r²SCAN run on Mn2AlSi, film, in (100) orientation,, slab thickness of about 8 Å, indexed in the ordered cell, Al atoms nearest the surface replaced with Ga finished: mean density of states in a window of roughly ±0.2 eV centred on E_F = 0.337 states/eV per atom, spin polarization ratio near the Fermi energy = -52.58 %, largest on-site spin moment = 3.532 μB
HSE run on In3Se4 (010) in C2/m, No. 12, 9.9 Å thin film (remark: doubtful: a missing or small moment may come from starting with too little spin, or none) finished: mean density of states in a window of roughly ±0.2 eV centred on E_F = 0.081 states/eV per atom
LDA run on YRh2GaSi in P4/nmm finished: mean density of states in a window of roughly ±0.2 eV centred on E_F = 0.624 states/eV per atom
HSE run on Hf6Sb2As (10-10) in P-62m, No. 189, 19.4 Å thin film (remark: doubtful: the cells may differ in a second way, such as a distortion that only some of them made, so their differences needn't come from the stated change) finished: mean density of states in a window of roughly ±0.2 eV centred on E_F = 0.456 states/eV per atom
HSE run on SrNiGe3 (100) in I4mm, No. 107, 4.3 Å thin film finished: mean density of states in a window of roughly ±0.2 eV centred on E_F = 0.477 states/eV per atom
vdW-DF-C09 run on AlCu in P2_1/m, No. 11 finished: mean density of states in a window of roughly ±0.2 eV centred on E_F = 0.255 states/eV per atom, Fermi-surface average of v_F = 10.13 10⁵ m/s
r²SCAN run on YFe4Sn6, (001) film, about 9 Å thick (on the ordered crystal's own axes), with Si for the outermost Sn finished: mean density of states in a window of roughly ±0.2 eV centred on E_F = 0.644 states/eV per atom, spin polarization ratio near the Fermi energy = -34.18 %, largest on-site spin moment = 2.473 μB
GGA-PBEsol run on Rh5CoAl4 in P4/mmm, No. 123 finished: mean density of states in a window of roughly ±0.2 eV centred on E_F = 0.566 states/eV per atom, spin polarization ratio near the Fermi energy = -64.95 %, Hill shear modulus = 107.1 GPa, VRH Young's modulus = 276.0 GPa, c11 = 338.6 GPa, c12 = 146.4 GPa
GGA-PBEsol run on LaPt in Fm-3m finished: mean density of states in a window of roughly ±0.2 eV centred on E_F = 0.501 states/eV per atom, Fermi-surface average of v_F = 7.243 10⁵ m/s
GGA-PBEsol run on MgCdTe2 (010) in C2/m, No. 12, 6.3 Å thin film (remark: doubtful) finished: mean density of states in a window of roughly ±0.2 eV centred on E_F = 0.285 states/eV per atom
r²SCAN run on hexagonal nickel(II) sulfide finished: mean density of states in a window of roughly ±0.2 eV centred on E_F = 0.642 states/eV per atom
WC run on MgLaCuGa2 in I-4m2, (100) surface, 6.4 Å film finished: mean density of states in a window of roughly ±0.2 eV centred on E_F = 0.690 states/eV per atom
HSE run on Sc2HfP2 in P4/mbm, (101) surface, 12.7 Å film finished: mean density of states in a window of roughly ±0.2 eV centred on E_F = 0.577 states/eV per atom
r²SCAN run on Sr4Mg5La (110) in P4/mmm, No. 123, 5.7 Å thin film finished: mean density of states in a window of roughly ±0.2 eV centred on E_F = 0.938 states/eV per atom
r²SCAN-L run on ScHfP2 in R-3m, No. 166 finished: mean density of states in a window of roughly ±0.2 eV centred on E_F = 0.356 states/eV per atom, Fermi-surface average of v_F = 6.733 10⁵ m/s
BEEF-vdW run on PtNi3 (11-20) in R-3m, No. 166, 3.9 Å thin film finished: mean density of states in a window of roughly ±0.2 eV centred on E_F = 1.653 states/eV per atom, spin polarization ratio near the Fermi energy = -71.90 %, largest on-site spin moment = 0.831 μB
r²SCAN run on Sc2SbS in R-3m, No. 166 finished: mean density of states in a window of roughly ±0.2 eV centred on E_F = 0.458 states/eV per atom, Fermi-surface average of v_F = 4.806 10⁵ m/s
HSEsol run on SrLaAu3 in Cmcm, No. 63 finished: mean density of states in a window of roughly ±0.2 eV centred on E_F = 0.445 states/eV per atom
LDA run on Sn3AsTe2 (110) in I4/mmm, No. 139, 9.1 Å thin film finished: mean density of states in a window of roughly ±0.2 eV centred on E_F = 0.508 states/eV per atom
LDA run on TaMo3Se8 in Pm, No. 6, nanosheet, 1L finished: mean density of states in a window of roughly ±0.2 eV centred on E_F = 0.383 states/eV per atom
rMS-RPBEl run on BaIrNiCu (11-20) in R3m, No. 160, 6.3 Å thin film finished: mean density of states in a window of roughly ±0.2 eV centred on E_F = 1.198 states/eV per atom
HSE run on NbAu (100) in Cmme, No. 67, 7.2 Å thin film finished: mean density of states in a window of roughly ±0.2 eV centred on E_F = 0.500 states/eV per atom
r²SCAN run on Ir3Rh3Pt (10-11) in R-3, No. 148, 11.2 Å thin film finished: mean density of states in a window of roughly ±0.2 eV centred on E_F = 1.245 states/eV per atom
BEEF-vdW run on CaRh2Al2 (100) in P4/mbm, No. 127, 11.1 Å thin film finished: mean density of states in a window of roughly ±0.2 eV centred on E_F = 0.416 states/eV per atom
HSE run on ScPtAg (100) in P4/nmm, No. 129, 8.7 Å thin film (remark: doubtful) finished: mean density of states in a window of roughly ±0.2 eV centred on E_F = 0.385 states/eV per atom
HISS run on SrAg2Al2 (100) in I4/mmm, No. 139, 4.3 Å thin film (remark: doubtful) finished: mean density of states in a window of roughly ±0.2 eV centred on E_F = 0.536 states/eV per atom
HSEsol+SOC run on MgTaRh2 (110) in P4/mmm, No. 123, 4.3 Å thin film finished: mean density of states in a window of roughly ±0.2 eV centred on E_F = 0.557 states/eV per atom
GGA-PBEsol run on Mn8Co (110) in I4/mmm, No. 139, 10.4 Å thin film (remark: doubtful: the cells may be in different spin or electronic states, so their differences needn't come from the stated change) finished: mean density of states in a window of roughly ±0.2 eV centred on E_F = 1.377 states/eV per atom
HSE run on RhAg3Zn4 (110) in P4/mmm, No. 123, 6.5 Å thin film (remark: doubtful) finished: mean density of states in a window of roughly ±0.2 eV centred on E_F = 0.255 states/eV per atom
r²SCAN run on PdAuSb2 (10-10) in P-3m1, No. 164, 3.7 Å thin film finished: mean density of states in a window of roughly ±0.2 eV centred on E_F = 0.225 states/eV per atom
r²SCAN+SOC run on LaPt4CuGa2 (11-20) in R-3m, No. 166, 6.4 Å thin film finished: mean density of states in a window of roughly ±0.2 eV centred on E_F = 0.521 states/eV per atom
rMS-RPBEl run on RuPt in P-6m2, (11-20) surface, 6.9 Å film finished: mean density of states in a window of roughly ±0.2 eV centred on E_F = 1.437 states/eV per atom